Simulation summary

the reaction CH2CHCHCH2O* → CH2CHCHCH2* + O* on Ru(10-11) by optB88-vdW//rev-vdW-DF2 (remark: not checked against measurements) => reaction energy for separately adsorbed reactants and products -0.76 eV